Computed values

2H-WSe2 (P63/mmc) with 12.5% of the W atoms replaced by Re (2.0×10²¹ cm⁻³), 3D bulk layered phase, charge-neutral ordered dopants, undoped r2SCAN+rVV10 cell, mm2 dopant site, no spin-orbit; LAK on r²SCAN+rVV10 geometries (remark: not checked against measurements; another form is close in energy, and other methods may prefer it; its carriers are neither clearly free nor bound); average minority-spin Re d-level energy in the conduction band above the valence-band edge: 1.87 eV; lower edge of the minority-spin Re d resonance in the conduction band relative to the valence band maximum: 0.95 eV; upper edge of the minority-spin Re d resonance in the conduction band relative to the VBM: 2.77 eV; filling of the minority-spin CB level with Re d character: 2.0 %; Re site projection of the spin-minority Re d-derived conduction-band state: 35 %